{"compound": "NbRuAl", "space_group": "#38", "method": "PET-MAD-S 1.6 (machine-learned potential)", "bulk modulus [GPa]": 183}
{"compound": "Bi2O3", "space_group": "P-421c", "method": "mBJ", "theoretical band gap [eV]": 2.5, "experiment": "band gap 2.58 eV (β, indirect)"}
{"compound": "CdAs2S4", "space_group": "#166", "method": "r2SCAN+D3(BJ)", "mean electron effective mass [electron masses]": 0.24}
{"compound": "IBr3", "space_group": "P-1", "system": "at 2 GPa", "method": "HSE06+D3", "theoretical band gap [eV]": 1.9}